At the PBE level, HfO8Si2Ti [P1] shows an energy of mixing from TiSiO4 and HfSiO4 in the C2 structure of -2.841 meV/atom.